First-principles data

(2×1) phase of H-capped Si(001), neutral Sn atom on Si's site, 2.36 nm² cell
functional: r²SCAN+rVV10
mean length of the Sn atom's bonds to the host (in the top atomic layer): 2.59 Å
mean length of the Sn atom's bonds to the host (in the second atomic layer): 2.56 Å
mean length of the Sn atom's bonds to the host (in the third atomic layer (between the dimer rows)): 2.55 Å
mean length of the Sn atom's bonds to the host (in the third atomic layer (under a dimer row)): 2.54 Å
mean length of the Sn atom's bonds to the host (in the fourth atomic layer (between the dimer rows)): 2.55 Å
mean length of the Sn atom's bonds to the host (in the fourth atomic layer (under a dimer row)): 2.51 Å